First-principles data

Sn4SSe2Te in I-4m2 (using the Pb4SSe2Te cell parameters) was studied in DFT (LDA), where its calculated band gap equals 0.0 eV.
RhFeMnGe in F-43m was studied in HISS, where its calculated band gap equals 0.0 eV.
Within GAM, PtMoNb2 in P4/mmm is found to have a calculated band gap of 0.0 eV.
Within BEEF-vdW, AuNaSe in Cmcm is found to have a calculated band gap of 1.8 eV.
Within HSEsol, Al5Pt4Ir in P4/mmm is found to have a calculated band gap of 0.0 eV.
Within evGW0@r2SCAN, NiLa4O8 in Cmmm is found to have a calculated band gap of 2.8 eV.
Within HSE12, Mo3HfSe2Te6 in P3m1 is found to have a calculated band gap of 0.0 eV.
Ru5Fe3 in P2/m was studied in DFT-HSE06, where its calculated band gap equals 0.0 eV.
Within SCAN0, FeCuBr2I2 in P1 (+1% biaxial strain parallel to (010)) (remark: doubtful: the step to a band edge, which was taken from another method's bands, may not hold here) is found to have a calculated band gap of 2.9 eV.
Within DFT-HSE06, Pd2AgCo3Sb6 in R-3 is found to have a calculated band gap of 0.0 eV.
GaIn5P3Sb3 in P3m1 (using the In5GaAs3Sb3 cell parameters) was studied in DFT-HSE06, where its calculated band gap equals 0.0 eV.
Within SCAN, Mo7Nb in P4/mmm (applied [100]–[001] shear of +3.6%) is found to have a calculated band gap of 0.0 eV.